Al3Hf2 (space group Fdd2, orthorhombic) was studied in r2SCAN, where its intraband plasma frequency equals 3.42 eV, its Fermi velocity v_F (rms) equals 4.20 ×10⁵ m/s, its ρλ equals 18.7 ×10⁻¹⁶ Ω m², its min. plasma freq. equals 2.78 eV, its maximum plasma frequency equals 4.13 eV and its ρ × λ (best axis) equals 13.7 ×10⁻¹⁶ Ω m².